Computed values

gas-phase ligand exchange between MoF6 and AlCl3 to form MoClF5 and AlCl2F by transition-state theory with Eckart tunneling on PBE0-D3(BJ)//ωB97X-D3(BJ) (ωB97X-V for some structures) (remark: not checked against measurements; overstated, as the saddle lies below the reactants) -> log10 of the rate constant in cm³ molecule⁻¹ s⁻¹ (100 °C, high-pressure limit) -14.3, log10 of the rate constant in cm³ molecule⁻¹ s⁻¹ (200 °C, high-pressure limit) -14.3, log10 of the rate constant in cm³ molecule⁻¹ s⁻¹ (300 °C, high-pressure limit) -14.3, log10 of the rate constant in cm³ molecule⁻¹ s⁻¹ (400 °C, high-pressure limit) -14.3
low-density non-crystalline InGaZnO4 (mass density 4.75 g/cm³), Ga atom (neighbours O at 1.83, 1.84, 1.85 and 1.87 Å; nearest metal Ga at 3.18 Å), defect-free, melt-quenched sample 5 by HSE06 ΔSCF on r²SCAN geometries (remark: not checked against measurements; a learned potential made the glass) -> core-level Ga 2p binding-energy shift (relative to its element's mean in the defect-free film) -0.04 eV